According to transition-state theory with Eckart tunneling on PBE0-D3(BJ)//ωB97X-D3(BJ) (ωB97X-V for some structures), the gas-phase oxidative addition MoCp(CO)(NO) + NH3 → MoH(NH2)Cp(CO)(NO) (remark: the same calculation in ωB97M-V missed its lab check on rates; may be far slower at low pressure; the pair may be trapped as a complex) has a log₁₀ of the rate coefficient in cm³ molecule⁻¹ s⁻¹ at 100 °C in the high-pressure limit of -14.0, a log₁₀ of the rate coefficient in cm³ molecule⁻¹ s⁻¹ at 200 °C in the high-pressure limit of -13.9, a log₁₀ of the rate coefficient in cm³ molecule⁻¹ s⁻¹ at 300 °C in the high-pressure limit of -13.8 and a log₁₀ of the rate coefficient in cm³ molecule⁻¹ s⁻¹ at 400 °C in the high-pressure limit of -13.7.